Computed values

Within HSEsol, IrCoNi4Al6 intermetallic (I4mm) is found to have a volume of 12 Å³/atom.
Within HSE, CuAgAl2Te4 (P1) (+2% biaxial strain in the (001) plane) is found to have a calculated smallest direct gap of 0.784 eV, an energy relative to the unstrained cell of 5.674 meV/atom and a mean in-plane stress, positive in tension of 1.595 GPa.
Within r²SCAN, Sc4NiIn3 intermetallic (P4/mmm) (magnetic ordering: ferromagnetic) is found to have a density of states within about 0.4 eV of the Fermi level of 0.575 states/eV per atom, a spin polarisation near the Fermi level of 16.97 % and a largest spin moment on one atom of 0.320 μB.
TiMoN2 (titanium molybdenum nitride) (P-3m1) was studied in SCAN (remark: doubtful), where its mean Fermi velocity equals 3.465 10⁵ m/s.
Within r²SCAN, SrCd3Al2 intermetallic (P6/mmm) (at the lattice parameters of SrAg3Al2) is found to have a density of states within about 0.2 eV of the Fermi level of 0.281 states/eV per atom, a shear modulus (Hill average) of 42.66 GPa, a Young's modulus (Hill average) of 110.3 GPa, an elastic constant C11 of 136.4 GPa, an elastic constant C12 of 52.93 GPa and an elastic constant C13 of 63.12 GPa.
Within GGA-PBEsol, RbPbAs (rubidium lead arsenide) (P63mc) is found to have an elastic constant C13 of 13.90 GPa, an elastic constant C33 of 31.04 GPa, an elastic constant C44 of 13.14 GPa, a Poisson's ratio (Hill average) of 0.263, a longitudinal speed of sound in a polycrystal of 2.594 km/s and a transverse speed of sound in a polycrystal of 1.472 km/s.
Within GGA-PBEsol, GeCO4 (I-4) is found to have an elastic constant C33 of 100.2 GPa, an elastic constant C44 of 48.28 GPa, a Poisson's ratio (Hill average) of 0.244, a longitudinal speed of sound in a polycrystal of 5.476 km/s, a transverse speed of sound in a polycrystal of 3.185 km/s and an elastic Debye temperature of 472.8 K.
Within PET-MAD-S 1.6 (machine-learned potential), Nb3P4 (niobium phosphide) (Immm) (remark: doubtful: it relaxed to a cell whose proportions differ from the given one's by over 8%; without LO-TO splitting) is found to have a highest zone-center phonon of 603 cm-1.
MgAu5Ag2 intermetallic (I4/mmm) was studied in EAM (force field), where its shear modulus (Hill average) equals 29.31 GPa, its Young's modulus (Hill average) equals 81.98 GPa, its elastic constant C11 equals 156.5 GPa, its elastic constant C12 equals 131.9 GPa, its elastic constant C13 equals 121.2 GPa and its elastic constant C33 equals 150.2 GPa.
Within SCAN+rVV10, C6F6 (P21/c) (remark: doubtful: it includes the strain energy of another functional's geometry) is found to have a formation energy of -1.0 eV/atom.
Within WC, Ca2PtO4 (calcium platinum oxide) (Cmmm) is found to have a volume of 14 Å³/atom.
Within OFR2, CrHf2NbN4 (chromium hafnium niobium nitride) (C2/m) (at the lattice parameters of CrTi2NbN4) is found to have a calculated band gap of 0.0 eV.
CuHgAlTe3 (copper mercury aluminum telluride) (Cm) was studied in HSE, where its calculated smallest direct gap equals 1.070 eV.
Cs2RuCl5Br (I4mm) (+0.75% uniaxial strain along [100]) was studied in PET-OMat-S (machine-learned potential), where its energy relative to the unstrained cell equals 0.081 meV/atom and its uniaxial stress, positive in tension equals 0.099 GPa.
SrCaPtCuAl4 (C2) (ordered C2 structure) was studied in GGA-PBEsol, where its volume equals 20 Å³/atom.
CaCoIn intermetallic (Pnma) (pressure: 0.5 GPa) was studied in r2SCAN+SOC, where its calculated band gap equals 0.0 eV.
C9H6AuClN3PS3 (P-1) (at 2 GPa) was studied in HSE06+D3, where its longest distance from C to its first shell of neighbours equals 1.311 Å and its change in volume equals -12.56 %.
Within GGA-PBEsol, Cu6V2S4TeSe3 (Cm) is found to have a hole mass (harmonic mean over directions) of 0.523 m_e.
Fe3Ir intermetallic (P4/mmm) was studied in PET-OMat-S (machine-learned potential), where its shear modulus (Hill average) equals 85.91 GPa, its Young's modulus (Hill average) equals 222.5 GPa, its elastic constant C11 equals 316.6 GPa, its elastic constant C12 equals 76.61 GPa, its elastic constant C13 equals 144.7 GPa and its elastic constant C33 equals 261.1 GPa.
Within PET-OMat-S (machine-learned potential), Sr4Ga6O12S (I-43m) ((001) plane strained biaxially by +1.5%) is found to have an energy relative to the unstrained cell of 1.485 meV/atom and a mean in-plane stress, positive in tension of 0.947 GPa.
Within GGA-PBEsol, CaPt2Au4 intermetallic (I4/mmm) (-1.2% strain applied along the [110] axis) is found to have a density of states within about 0.2 eV of the Fermi level of 0.399 states/eV per atom, an energy relative to the unstrained cell of 1.432 meV/atom and a uniaxial stress, positive in tension of -2.233 GPa.
Ba2SrCaP2O (Cmcm) was studied in AM05, where its hole mass (harmonic mean over directions) equals 0.271 m_e and its energy relative to the Immm order equals -8.002 meV/atom.
Within PET-OMat-S (machine-learned potential), V3RhPt4 intermetallic (Amm2) is found to have a volume of 14 Å³/atom.
Co4CuIn intermetallic (F-43m) was studied in LDA (VWN), where its density of states within about 0.2 eV of the Fermi level equals 1.482 states/eV per atom, its spin polarisation near the Fermi level equals -61.74 % and its largest spin moment on one atom equals 1.452 μB.
Within HSEsol, IrCo2PdGa4 (C2/m) (R-3m order) is found to have a magnetic moment of 0.3 μB/atom.
Sn2PtSe6 (tin platinum selenide) (P-3m1) (at the lattice parameters of Sn2PtS6) was studied in rev-vdW-DF2, where its elastic constant C44 equals 22.32 GPa and its Poisson's ratio (Hill average) equals 0.336.
AgBGeS4 (I-4) was studied in RPA@r2SCAN, where its formation energy equals -0.5 eV/atom.
Within GGA-PBEsol, LiIn2AsS2 (I-4m2) is found to have an elastic Debye temperature of 245.7 K.
Within PET-MAD-S 1.6 (machine-learned potential), HfTiP (hafnium titanium phosphide) (P-62m) (remark: without LO-TO splitting) is found to have a highest zone-center phonon of 410 cm-1.
Within r²SCAN, ordered Cs0.5K2.5Sb (P3m1) is found to have an electron effective mass of 0.17 m_e.
Within r²SCAN, cubic BaTiO3 (Pm-3m) (+3% shear strain between [001] and [110]) is found to have an energy relative to the unstrained cell of 4.767 meV/atom and a shear stress of 3.975 GPa.
Sr2FeTaO6 (strontium iron tantalum oxide) (P4/mmm) ((001) plane strained biaxially by +2%) was studied in N12-SX, where its magnetic moment equals 0.5 μB/atom.